First-principles data

r2SCAN predicts that an O atom (bonded to 2 In and 2 Zn; 2.93 Å from the defect) at an O vacancy holding two H (charge 0; as two H on metals; the missing O was bonded to 4 Zn; nearest metals Zn at 1.9 Å, Zn at 1.9 Å, Zn at 1.9 Å, Zn at 2.2 Å and Ga at 3.5 Å) in amorphous oxide with a metal composition of In:Ga:Zn = 5:1:6 (remark: not checked against measurements; a learned potential made the glass; with the core hole its sign may differ) has an O 1s binding energy shift in the initial-state approximation, relative to the O mean in the pristine film of -0.03 eV and a change in the atom's initial-state O 1s binding energy on introducing the defect of -0.19 eV.

r2SCAN ΔSCF on r2SCAN+rVV10 geometries gives a Ru atom (in a molecule with no bond to the surface; bonded to 10 C) of intact adsorbed RuCp2 on amorphous InGaZnO4 with 6.9 OH per nm² (coverage 0.86 per nm²) (remark: its lab check passed, but had no case like this; one small patch, and a learned potential made the glass; the surface is metastable, as it has a lower form; its calibration, in a metal, may not carry over; less sure for a transition metal in a compound) a binding energy Eb of the ruthenium 3d5/2 level with respect to the vacuum level of the surface without adsorbates (calibrated to one measured line) of 285.36 eV.